DFT results

* hydroxylated α-cristobalite SiO2(101) (single silanols, 4.9 OH/nm²), band of the antisymmetric Si-O stretch of O bonded to two Si (one mode per cell) at the reacting site before the step O-SiMe3* + Al2Me6 → O-Al2Me5* + SiMe4 (earlier: SiMe3(NMe2) binds at O-H and loses NMe2 as HNMe2), 1.6 nm² cell: r2SCAN+rVV10 (remark: not checked against measurements) IR intensity per cell with the field normal to the surface 360 km/mol